Simulation summary

With DFT (r2SCAN), we obtain for Co4 La1 Na1 P4 in P4/mmm a mass per unit volume of 5.91 g/cm3, an energy above the convex hull of competing phases of 8 meV/atom, a cohesive energy Ec of 4.51 eV per atom and a DOS at the Fermi level of 0.52 per eV per atom. With DFT (r2SCAN), we obtain for Sc6 Te9 Zr1 in P3̄1m a compression modulus of 50 GPa. With DFT (r2SCAN), we obtain for Hf2 N6 Nb1 Ti3 in P4/mmm a formation enthalpy of -1.8 eV per atom. Calculations on InGa2P3 in P3m1 with r²SCAN+rVV10 yield a shear modulus of 47 GPa and a Young's modulus of elasticity of 118 GPa. Calculations on Mg1 O4 Pd3 in Pm3̄n with hybrid DFT (HSE06) yield a net spin moment of 0.0 μB/atom. With DFT (r2SCAN), we obtain for the (101̄6) surface of boron monoarsenide (BAs) in P6₃mc a specific surface energy of 1.6 J m⁻². With r²SCAN's bands fitted to HSE06's (with spin-orbit coupling), we obtain for Bi1 Rh1 Te1 in P2₁3 (temperature: 600, bands: hse06, doping: 19) an Eg used (HSE06+SOC, < 0 for band overlap) of 0.27 eV. Calculations on Be3 Mg1 Te8 Zn4 in P4̄ with DFT (r2SCAN) yield a mass per unit volume of 5.16 g/cm3, an energy above the convex hull of competing phases of 25 meV/atom and a cohesive energy Ec of 2.89 eV per atom. With DFT (r2SCAN), we obtain for C2 Li1 Si1 in I4̄m2 a volume per atom of 15 Å3/atom. With hybrid DFT (HSE06), we obtain for As1 B3 Se2 in R3m a calculated band-gap energy of 1.7 eV. With r²SCAN+U, we obtain for O7 Ta1 V3 in P1 a shear modulus of 88 GPa and a Young's modulus of elasticity of 230 GPa. With r²SCAN+rVV10, we obtain for As1 K1 Na2 in Fm3̄m a formation enthalpy of -0.5 eV per atom.